NH2/NH-terminated β-Si3N4(0001) (6.0 NH2 nm⁻², 6.0 NH nm⁻²), reaction N-WCl4* + NH3 + NH3 → N-WCl3(NH2)* + NH3·HCl (co-reactant's ligand exchange; following N-H* + WCl5 → N-WCl4* + HCl; the grafted W is bonded to one N of the surface; one surface proton has also moved), periodic surface cell, 1.50 nm² by transition-state theory on ωB97M-V//r²SCAN+rVV10 (remark: r2SCAN+rVV10 missed its lab check on barriers; the products lie above the transition state) → log₁₀ of the first-order rate constant for reaction from the adsorbed state, in s⁻¹, at 100 °C -4.0, log₁₀ of the first-order rate constant for reaction from the adsorbed state, in s⁻¹, at 200 °C -0.6, log₁₀ of the first-order rate constant for reaction from the adsorbed state, in s⁻¹, at 300 °C 1.7, log₁₀ of the first-order rate constant for reaction from the adsorbed state, in s⁻¹, at 400 °C 3.2
bare (110) surface of GaP, etch step *GaCl2 + Cl2(g) → *GaCl2-Cl + Cl (on 1 P), where Cl is shared with Ga (Cl2 splitting its Cl-Cl bond; once the site has reacted with 2 Cl2), supercell cross-section 1.25 nm² by transition-state theory on RPBE//r²SCAN+rVV10 (remark: not checked against measurements; a barrierless path may exist; a higher saddle may lie on the way; a lower path may exist; the molecule first splits at other atoms; the saddle covers only a later part of the step) → log10(k/s⁻¹) for barrier crossing from the start of the reaction path at 25 °C 7.4, log10(k/s⁻¹) for barrier crossing from the start of the reaction path at 250 °C 9.6, log10(k/s⁻¹) for barrier crossing from the start of the reaction path at 600 °C 10.8
α-cristobalite SiO2(101) with 4.9 single silanols per nm², reaction O-H* + InEt3 → O-InEt2* + C2H6 (first ligand exchange), 1.63 nm² cell by transition-state theory on r²SCAN+rVV10 (remark: this method missed its lab check on barriers) → log10 of the first-order rate constant in s⁻¹ for barrier crossing from the adsorbed state at 100 °C 6.9, log10 of the first-order rate constant in s⁻¹ for barrier crossing from the adsorbed state at 200 °C 8.1, log10 of the first-order rate constant in s⁻¹ for barrier crossing from the adsorbed state at 300 °C 8.8, log10 of the first-order rate constant in s⁻¹ for barrier crossing from the adsorbed state at 400 °C 9.4
Ge(100)-(2×1), with one H on each dimer atom, etch step (*Ge)2(*GeH)Ge(OH) + H2O(g) + NH3(g) → (*Ge)(*GeH)Ge(OH)2 + *GeH + NH3(g) (H2O breaking the Ge-Ge back bond, with NH3 as the proton's relay), 1.28 nm² cell by transition-state theory on r²SCAN+rVV10 (remark: this method missed its lab check on barriers; a barrierless path may exist) → base-10 logarithm of the first-order rate constant in s⁻¹ for reaction of the adsorbed reactant at 25 °C -16.6, base-10 logarithm of the first-order rate constant in s⁻¹ for reaction of the adsorbed reactant at 250 °C -4.8, base-10 logarithm of the first-order rate constant in s⁻¹ for reaction of the adsorbed reactant at 600 °C 1.5
hydroxylated α-phase Al2O3(0001) at 15.3 bridging OH per nm², reaction O-H* + Ta(OEt)5 → O-Ta(OEt)4* + EtOH (first ligand exchange), slab area 1.37 nm² per cell by transition-state theory on rev-vdW-DF2//r²SCAN+rVV10 (remark: r2SCAN+rVV10 missed its lab check on barriers; crowded by its periodic images; the products lie above the transition state) → log10 of the first-order rate constant in s⁻¹ for barrier crossing from the adsorbed state at 100 °C 7.8, log10 of the first-order rate constant in s⁻¹ for barrier crossing from the adsorbed state at 200 °C 8.8, log10 of the first-order rate constant in s⁻¹ for barrier crossing from the adsorbed state at 300 °C 9.5, log10 of the first-order rate constant in s⁻¹ for barrier crossing from the adsorbed state at 400 °C 10.0
otherwise H-covered Si(110), reaction Si3H8(g) → Si2H5* + SiH3* (dissociative adsorption) at two top atoms that face each other across a trough (bare Si and bare Si), 1.25 nm² cell by transition-state theory on r²SCAN+rVV10 (remark: this method missed its lab check on barriers) → log₁₀ of the first-order rate constant for reaction from the adsorbed state, in s⁻¹, at 400 °C 9.8, log₁₀ of the first-order rate constant for reaction from the adsorbed state, in s⁻¹, at 600 °C 10.5, log₁₀ of the first-order rate constant for reaction from the adsorbed state, in s⁻¹, at 800 °C 11.0, log₁₀ of the first-order rate constant for reaction from the adsorbed state, in s⁻¹, at 1000 °C 11.3
otherwise H-saturated Si(110), reaction Cl* + H* → HCl(g) (recombinative desorption) at two top atoms that face each other across a trough (Si-Cl and Ge-H), periodic surface cell, 1.25 nm² by transition-state theory on RPBE//r²SCAN+rVV10 (remark: r2SCAN+rVV10 missed its lab check on barriers) → common logarithm of the reaction rate constant over the barrier (s⁻¹) at T = 400 °C -3.5, common logarithm of the reaction rate constant over the barrier (s⁻¹) at T = 600 °C 0.5, common logarithm of the reaction rate constant over the barrier (s⁻¹) at T = 800 °C 3.1, common logarithm of the reaction rate constant over the barrier (s⁻¹) at T = 1000 °C 4.8
otherwise bare GaAs(001)-c(4×4)α surface, reaction CH3* + H* → CH4(g) (recombinative desorption) at the two atoms of one dimer (Ga-CH3 and As-H), middle dimer in its block, cell area 1.28 nm² by transition-state theory on r²SCAN+rVV10 (remark: this method missed its lab check on barriers; the surface rearranged as it relaxed) → common logarithm of the reaction rate constant over the barrier (s⁻¹) at T = 400 °C 2.3, common logarithm of the reaction rate constant over the barrier (s⁻¹) at T = 550 °C 4.3, common logarithm of the reaction rate constant over the barrier (s⁻¹) at T = 700 °C 5.7
otherwise uncovered (10-10) surface of GaN, reaction H* + H* → H2(g) (recombinative desorption) at two bonded surface atoms (B-H and N-H), periodic surface cell, 1.32 nm² by transition-state theory on rev-vdW-DF2//r²SCAN+rVV10 (remark: r2SCAN+rVV10 missed its lab check on barriers) → common logarithm of the reaction rate constant over the barrier (s⁻¹) at T = 700 °C 3.9, common logarithm of the reaction rate constant over the barrier (s⁻¹) at T = 900 °C 5.5, common logarithm of the reaction rate constant over the barrier (s⁻¹) at T = 1100 °C 6.7